Calculated properties

hybrid DFT (HSE06) gives non-defect O atom near the interface of a-InGaZn4O7 with an a-Al2O3 overlayer (0.2 Å into the amorphous InGaZn4O7 from interface 2, total charge +1, reaction: O-H → H on another O, sought towards the channel's middle) (remark: one path at one site in one model; may include a change elsewhere in the stack; not checked against measurements) an activation barrier in the forward direction of 0.67 eV, a reverse barrier of 0.28 eV and a ΔE = E_final − E_initial of 0.40 eV. RPBE//rev-vdW-DF2 gives the reaction CH3NH2* → CH3NH* + H* on Si-terminated tetragonal MoSi2(112) (remark: not checked against measurements) a ΔE of reaction with adsorbates at infinite separation of -0.50 eV. hybrid DFT (HSE06) predicts that the C_Si–B_Si center in β-Si3N4 (charge +1, spin 1, about Cs symmetry, nucleus: N with 1 B at 1.61 Å and 1 Si at 1.81 Å, with the most spin) has an a_iso(¹⁴N) of 26.3 MHz, a nitrogen-14 anisotropic hyperfine parameter (A∥ − a)/2 of -20.0 MHz, an e²Qq/h (¹⁴N) of -3.25 MHz, a η of 0.05, a Voronoi spin population of the atom of 1.545 electrons and an integrated s spin density inside the atomic PAW sphere of 0.039 electrons. DFT-PBEsol predicts that polar orthorhombic (Pca21) HfO2 with Gd on 12.5% of the cation sites and compensating vacancies on 3.12% of the O sites ((001) film at +2% biaxial strain, one quasi-random Hf28Gd4O62 cell, single domain, axis 1 the long one and 3 along the polarization as counted from fluorite) (remark: not checked against measurements) has a piezoelectric stress coefficient e33 of -2.31 C/m², a piezoelectric stress coefficient e31 of -3.71 C/m², a piezoelectric stress coefficient e32 of -2.39 C/m², a piezoelectric stress coefficient e15 of -0.63 C/m² and a piezoelectric stress coefficient e24 of 0.41 C/m². PBEsol ΔSCF on r2SCAN+rVV10 geometries gives a C atom (bonded to H and 2 C, and to Si of the surface; one of 2 alike) of intact adsorbed aniline on bare Si(100) slab with p(2×2) dimer buckling (coverage 0.85 per nm²) a binding energy Eb of the carbon 1s level with respect to the vacuum level of the surface without adsorbates (calibrated to one measured line) of 289.80 eV. transition-state theory on ωB97M-V//r2SCAN+rVV10 predicts that (cyclopentadienyl)tris(dimethylamido)hafnium adsorbed on a full inhibitor layer of CF3COOH (bound by CF3COOH + OH* → C2O2F3* + H2O; 4.2 per nm²) on amorphous HfO2 with 6.7 OH/nm² (1.19 nm² cell, gas at 10 Pa) (remark: not checked against measurements; one patch of a glass that a learned potential made; with estimated vibrations) has a log10 of the equilibrium fractional coverage of the molecular (non-dissociated) precursor state at 250 °C, ignoring its reactions of -8.5. r2SCAN+rVV10 predicts that P42/nmc-phase HfO2 whose cation sites are 3.12% Mg and whose O sites are 1.56% vacant, the vacancies compensating the dopant (clamped to the polar phase's (111) plane at +2% biaxial strain, in its own lowest orientation, one quasi-random Hf31MgO63 cell) (remark: the tetragonal cell is distorted, and is tetragonal only on average) has a mean Z* of Mg of 2.27 e, a mean Z* of Hf of 5.16 e and a mean Z* of O of -2.57 e. DFT (r2SCAN) gives wurtzite GaN with Mg on 16.7% of the cation sites and Hf on 16.7% of the cation sites ((0001) film at +2% biaxial strain, one quasi-random Ga32Mg8Hf8N48 cell) (remark: not checked against measurements) a vL along c at constant D of 6.29 km s⁻¹. RPBE//PBE0-D3(BJ) gives the gas-phase reaction Al(CH3)2Cl → Al(CH3)2 + Cl (remark: not checked against measurements) a molar enthalpy of reaction at 298 K of 473.2 kJ mol⁻¹. r2SCAN + a Boltzmann size-effect model predicts that L12 TaIr3 in Pm-3m ((001) top surface, current in that plane and perpendicular to [100], single crystal with fully diffuse surfaces) (remark: not checked against measurements; its bulk resistivity comes from a calculation that missed its lab check) has a square-wire resistivity at 295 K and 5 nm linewidth of 33.8 μΩ cm, a square-wire resistivity at 295 K and 10 nm linewidth of 21.3 μΩ cm and a square-wire resistivity at 295 K and 20 nm linewidth of 14.6 μΩ cm. DFT (r2SCAN) predicts that substitutional Al on the Rh site at the (111) intrinsic stacking fault in Rh in Fm-3m (remark: this method missed its lab check) has a change in fault energy per 1% of sites, estimated for a dilute random solid solution of -11.9 mJ/m². HSE06 ΔSCF on r2SCAN+rVV10 geometries predicts that a Hf atom (bonded to 4 I, and to 3 O of the surface) of intact adsorbed HfI4 on 4H-SiC(0001), with one OH on each top Si atom (coverage 1.02 per nm²) (remark: not checked against measurements; an idealized termination; less sure for a transition metal in a compound) has a shift in Hf 4f7/2 core ionisation energy relative to hafnium attached to 4 I in HfI4 gas of -1.60 eV.